First-principles data

the first intermediate in the aqueous cleavage of the Ga-O bond of Ga(OH)2(H2O)-OSi(OH)3 (a cluster model of a silicate of Ga) by HCl, 3 further explicit waters, etchant at 1 mol/L, its parts already together, a path on which the metal first binds the new group; at this point: with the bond whole and a new group other than water on the metal; B3LYP-D4/C-PCM; gallium–oxygen separation along the bond to the leaving group: 1.828 angstrom; new Ga–Cl bond length: 2.203 angstrom; angle θ between the newly formed bond and the bond to the leaving group (LG): 112 °
gaseous Ga(OH), name: hydroxogallium; ωB97X-D3(BJ); d(Ga–O): 1.810 angstrom
second transition state in the aqueous cleavage of the Ga-O bond of Ga(OH)2(H2O)-OIn(OH)2(H2O) (a cluster model of an oxide of In, Ga, Zn or Sn, such as IGZO or ITO) by F⁻, 3 further explicit waters, etchant at 1 mol/L, a path on which the metal first binds the new group; at this point: Ga-O breaks; B3LYP-D4/C-PCM; gallium–oxygen separation along the bond to the leaving group: 2.745 angstrom; imaginary frequency (absolute value): 63 cm⁻¹
TS2 of the aqueous Ga(OH)2(H2O)-OGa(OH)2(H2O) + HF + H3O⁺ reaction (Ga–O cleavage, cluster model of Ga2O3), 3 further explicit waters, etchant at 1 mol/L, its parts already together, a path on which the metal first binds the new group; at this point: Ga-O breaks and H transfer; B3LYP-D4/C-PCM; gallium–oxygen separation along the bond to the leaving group: 2.977 angstrom; imaginary frequency (absolute value): 69 cm⁻¹
gaseous Ga(OH)2; PBE0-D3(BJ); Ga-O bond length (central atom to ligand): 1.790 angstrom; central Ga atomic charge from intrinsic atomic orbitals: 0.83 e; QTAIM atomic charge q(Ga) at the central atom: 1.21 e
first transition state in the aqueous cleavage of the Ga-O bond of Ga(OH)2(H2O)-OSi(OH)3 (a cluster model of a silicate of Ga) by F⁻, 3 further explicit waters, etchant at 1 mol/L, a path on which the metal first binds the new group; at this point: Ga-F forms; B3LYP-D4/C-PCM; gallium–oxygen separation along the bond to the leaving group: 1.840 angstrom; imaginary frequency (absolute value): 88 cm⁻¹; length of the forming Ga–F bond: 2.744 angstrom; angle θ between the incipient bond and the bond to the leaving group (LG): 86 °
second transition state in the aqueous cleavage of the Ga-O bond of Ga(OH)2(H2O)-OZn(OH)(H2O)2 (a cluster model of an oxide of In, Ga, Zn or Sn, such as IGZO or ITO) by HF, 3 further explicit waters, etchant at 1 mol/L, a path on which the metal first binds the new group; at this point: Ga-O breaks; B3LYP-D4/C-PCM; gallium–oxygen separation along the bond to the leaving group: 2.821 angstrom; imaginary frequency (absolute value): 86 cm⁻¹